Formula & Space group & Case & Method & Remark & Result & expt. \\
\hline
germanium-IV & - & - & LDA & without LO-TO splitting & highest Γ-point phonon frequency 252 1/cm & Ge (diamond type, Fd-3m): highest zone-centre phonon 301 cm⁻¹ (Raman scattering) \\
Ti$_{2}$HfO$_{5}$ & Cm & -2.4% (001) biaxial strain & PBE & - & mean density of states in a window of roughly ±0.4 eV centred on E$_{F}$ 0.306 states/eV per atom & - \\
Sc$_{5}$AlN$_{6}$ & P31m & - & PBEsol & - & calculated energy band gap 0.6 eV & - \\
InAlO$_{3}$ & P6$_{3}$/mmc & - & PBE & - & mean high-frequency relative permittivity 3.943; mean long-wavelength refractive index 1.986; optical anisotropy Δn (n$_{e}$ − n$_{o}$) -0.066 & - \\
TiVCSn & P3m1 & - & PET-OMat-S (machine-learned potential) & without LO-TO splitting & highest Γ-point phonon frequency 668 1/cm & - \\
ordered Cd$_{0.75}$Zn$_{0.25}$Se & Cm & +2% (010) biaxial strain & PBEsol & - & length of lattice vector a 15.96 Å; unit-cell edge length b 4.131 Å; unit-cell parameter c 7.466 Å; calculated density 5.479 g/cc; average nearest-neighbour interatomic distance 2.561 Å; shortest Cd–neighbor distance in the first coordination shell 2.621 Å & - \\
In4P3As & R3m & +2% biaxial strain in the (0001) plane & PBE+D3(BJ) & doubtful: the gap is so narrow that the bands may be crossed or inverted & calculated direct gap E$_{g}$,dir 0.121 eV & - \\
ordered W$_{0.75}$Mo$_{0.25}$Si$_{2}$ & P2/m & - & optB86b-vdW & doubtful: it includes the strain energy of another functional's geometry & ΔE$_{f}$ -0.4 eV per atom & - \\